{"formula": "CF2 on clean TiN(100)", "case": "coverage 0.86 per nm², intact", "xc": "r2SCAN+rVV10", "closest bonding distance of adsorbate F to surface Ti [Å]": 2.41, "closest bonding distance of adsorbate C to surface Ti [Å]": 2.12, "closest bonding distance of adsorbate C to surface N [Å]": 1.39, "largest change in C–F bond distance upon adsorption [Å]": 0.149}